First-principles data

At the MACE-MPA-0+D3(BJ) (machine-learned potential) level, Br1 I1 Nb1 Se2 [P-1, triclinic] shows an arithmetic mean of the Voigt and Reuss shear moduli of 17.73 GPa, a VRH Young's modulus of 45.44 GPa and a Poisson's ratio (Voigt–Reuss–Hill average) of 0.281. According to r²SCAN, a Mo-for-Ti substitution (next to 3 Ni and 11 Ti) in Ni2 Ti13 [P-1, triclinic] (3.85% Mo) has a unit-cell edge length a of 5.384 Å, a b lattice parameter of 7.043 Å, a lattice parameter c of 7.105 Å, a ⟨d⟩ from the doped site to its 14 NNs of 2.945 Å and a relative change in volume per atom of -0.368 %. At the PET-MAD-S 1.6 (machine-learned potential) level, Zr2TiAl3 [P63/mmc] (remark: without LO-TO splitting) shows a highest Γ-point phonon frequency of 419 cm-1. At the r²SCAN level, a neutral Sb-on-Zn antisite in SrZnSb2 [P4/nmm] (32-atom cell) (remark: doubtful) shows a near-Fermi-level density of states (DOS, window half-width ≈ 0.4 eV) of 0.232 states/eV per atom. At the GGA-PBEsol level, the Ge2 Pt7 Zr1(100) surface [I4/mmm, tetragonal] (4.0 Å film) shows a vacuum work function of 4.92 eV. At the ωB97X level, Ba2Pd2Se3S [Pm] (remark: doubtful: it includes the strain energy of another functional's geometry) shows a ΔH_mix relative to BaPdS2 (Cmcm) and BaPdSe2 (Cmcm) of 6.328 meV per atom. At the HSEsol level, the (010) surface of Ca6AgGa5 [Cmmm] (23.0 Å film) shows a vacuum work function of 3.35 eV. According to SOGGA, Cu4 Hf1 Ir1 [F-43m, cubic] has a near-Fermi-level density of states (DOS, window half-width ≈ 0.4 eV) of 0.606 states/eV per atom.